DFT results

Task: estimate the r2SCAN+U result for YU2O6 (space group Imm2).
Answer: ΔEf -3.74 eV/atom